Calculated properties

| Formula | Space group | System | Theory | Remark | Result |
|---|---|---|---|---|---|
| θ-alumina | - | F-Ga pair (F_O–Ga_Al), charge 0, spin 1/2, on the Al site with 4 O at a mean 1.77 Å and the O site with 3 Al at a mean 1.83 Å, about Cs symmetry, nucleus: O with 1 Ga at 1.89 Å and 3 Al at 1.89 to 1.92 Å, 1.89 Å from the atom with the most spin | r2SCAN on HSE06 geometries | this charge is never the stable one | quadrupole coupling eQVzz/h of ¹⁷O -0.94 MHz; net spin on the atom (in its Voronoi cell) 0.095 electrons |
| baddeleyite-type hafnium oxide | - | Sc-Li pair (Sc_Hf–Liᵢ), charge +1, spin 1/2, about C1 symmetry, nucleus: O with 3 Hf at 2.03 to 2.18 Å, 2.79 Å from the atom with the most spin | DFT-HSE06 | the sign means little, as η is near 1 | quadrupole coupling eQVzz/h of ¹⁷O 1.29 MHz; field-gradient asymmetry η 1 |
| zircon-type hafnium silicate | - | Co-on-Hf substitution, charge 0, spin 5/2, about Cs symmetry, nucleus: O with 1 Si at 1.63 Å, 1 Co at 1.98 Å and 1 Hf at 2.23 Å, 1.98 Å from the atom with the most spin | DFT-HSE06 | the sign means little, as η is near 1 | quadrupole coupling eQVzz/h of ¹⁷O -3.05 MHz; field-gradient asymmetry η 0.98 |
| hexagonal lanthanum oxide | - | N-N pair (N_O–N_O), charge +1, spin 1/2, on the O site with 6 La at a mean 2.73 Å and the O site with 4 La at a mean 2.39 Å, about Cs symmetry, nucleus: O with 4 La at 2.35 to 2.43 Å, 4.96 Å from the atom with the most spin | r2SCAN on HSE06 geometries | this charge is never the stable one | quadrupole coupling eQVzz/h of ¹⁷O -0.51 MHz; net spin on the atom (in its Voronoi cell) 0.005 electrons |
| beta-gallium oxide | - | In-Mg pair (In_Ga–Mg_Ga), charge 0, spin 1/2, on the Ga site with 6 O at a mean 2.00 Å and the Ga site with 6 O at a mean 2.00 Å, about C1 symmetry, nucleus: O with 3 Ga at 1.84 to 1.96 Å, 3.05 Å from the atom with the most spin | r2SCAN on HSE06 geometries | - | quadrupole coupling eQVzz/h of ¹⁷O 4.31 MHz; net spin on the atom (in its Voronoi cell) 0.036 electrons |
| alpha-quartz silica | P3₂21 | P-Sn pair (P_Si–Sn_Si), charge 0, spin 1/2, about C1 symmetry, nucleus: O with 1 P at 1.49 Å and 1 Sn at 2.17 Å, 2.17 Å from the atom with the most spin | r2SCAN on HSE06 geometries | - | quadrupole coupling eQVzz/h of ¹⁷O -4.80 MHz; net spin on the atom (in its Voronoi cell) 0.138 electrons |
| monoclinic ZrO2 | P21/c | Cl on O's site next to Ta on Zr's site, charge 0, spin 1, on the O site with 3 Zr at a mean 2.09 Å, about C1 symmetry, nucleus: O with 3 Zr at 2.15 to 2.21 Å and 1 Ta at 2.16 Å, 2.16 Å from the atom with the most spin | DFT-HSE06 | the sign means little, as η is near 1 | quadrupole coupling eQVzz/h of ¹⁷O -0.73 MHz; field-gradient asymmetry η 0.98 |
| MgO | Fm-3m | N on O's site next to a vacancy of Mg, charge -1, spin 1, about C2v symmetry, nucleus: O with 5 Mg at 1.99 to 2.06 Å, 3.05 Å from the atom with the most spin, mean of 4 alike | r2SCAN on HSE06 geometries | - | quadrupole coupling eQVzz/h of ¹⁷O 1.07 MHz; net spin on the atom (in its Voronoi cell) 0.033 electrons |
| rutile TiO2 | P42/mnm | Rh on Ti's site, charge +2, spin 3/2, about C2 symmetry, nucleus: O with 3 Ti at 1.95 to 1.98 Å, 3.53 Å from the atom with the most spin, mean of 4 alike | r2SCAN on HSE06 geometries | the ground state is unsure | quadrupole coupling eQVzz/h of ¹⁷O 1.47 MHz; net spin on the atom (in its Voronoi cell) 0.020 electrons |
| cubic Y2O3 | Ia-3 | N on O's site next to N on O's site, charge +2, spin 1, about C2 symmetry, nucleus: O with 4 Y at 2.22 to 2.35 Å, 3.03 Å from the atom with the most spin, mean of 2 alike | r2SCAN on HSE06 geometries | the sign means little, as η is near 1 | quadrupole coupling eQVzz/h of ¹⁷O 0.58 MHz |
| AlN (aluminum nitride) | - | C-O pair (C_N–O_N), charge +1, spin 1/2, about C1 symmetry, nucleus: O with 4 Al at 1.93 to 1.96 Å, part of the defect, 3.13 Å from the atom with the most spin | DFT-HSE06 | the sign means little, as η is near 1 | quadrupole coupling eQVzz/h of ¹⁷O -0.47 MHz; field-gradient asymmetry η 0.90 |
| rutile SnO2 | P42/mnm | Ga on Sn's site next to Sb on Sn's site, charge +1, spin 1/2, about Cs symmetry, nucleus: O with 1 Ga at 1.99 Å and 2 Sn at 2.07 Å, 2.8 Å from the atom with the most spin, mean of 2 alike | r2SCAN on HSE06 geometries | - | quadrupole coupling eQVzz/h of ¹⁷O 5.83 MHz; net spin on the atom (in its Voronoi cell) 0.049 electrons |
| HfZrO₄ (HZO) | Pc | Ta-vacancy pair (Ta_Hf–V_O), polar orthorhombic phase, Hf and Zr in alternate (001) planes, charge -2, spin 1/2, on the O site with 1 Hf and 2 Zr at a mean 2.11 Å, about C1 symmetry, nucleus: O with 2 Zr at 2.03 to 2.16 Å and 1 Hf at 2.09 Å, 3.61 Å from the atom with the most spin | PBEsol on HSE06 geometries | the sign means little, as η is near 1 | quadrupole coupling eQVzz/h of ¹⁷O 0.99 MHz |
| wurtzite ZnO | P63mc | Mg on Zn's site next to Sn on Zn's site, charge +1, spin 1/2, about Cs symmetry, nucleus: O with 4 Zn at 1.96 to 1.99 Å, 3.79 Å from the atom with the most spin | r2SCAN on HSE06 geometries | probably depends on the cell's size | quadrupole coupling eQVzz/h of ¹⁷O -0.35 MHz; net spin on the atom (in its Voronoi cell) 0.008 electrons |
| zircon-type ZrSiO₄ | - | P-P pair (P_Si–P_Si), charge +1, spin 1/2, about Cs symmetry, nucleus: O with 1 P at 1.52 Å and 2 Zr at 2.27 to 2.34 Å, 2.27 Å from the atom with the most spin | r2SCAN on HSE06 geometries | this charge is never the stable one | quadrupole coupling eQVzz/h of ¹⁷O -5.12 MHz; net spin on the atom (in its Voronoi cell) 0.032 electrons |